r²SCAN + harmonic transition-state theory run on hexagonal WC (tungsten carbide) (space group P6̄m2), He interstitial migration, slowest diffusion direction, parallel to the (001) plane (remark: not checked against measurements) finished: log₁₀[D(100 °C)/(m² s⁻¹)] = -33.9, log₁₀[D(400 °C)/(m² s⁻¹)] = -21.6, log₁₀[D(800 °C)/(m² s⁻¹)] = -15.9, Arrhenius activation energy E_a of diffusion at 400 °C = 2.04 eV, log₁₀[D₀/(m² s⁻¹)] at 400 °C = -6.4